DFT results

ZrSi2-type LuGe$_2$ | PBEsol (remark: not checked against measurements) | ballistic conductance per area (across the (001) plane): 0.712 ×10¹⁵ S/m² | ballistic conductance per area (across the (100) plane): 0.584 ×10¹⁵ S/m² | ballistic conductance per area (across the (010) plane): 0.447 ×10¹⁵ S/m² | ballistic conductance per area (across the (110) plane): 0.578 ×10¹⁵ S/m² | ballistic conductance per area (across the (101) plane): 0.629 ×10¹⁵ S/m² | ballistic conductance per area (across the (011) plane): 0.706 ×10¹⁵ S/m²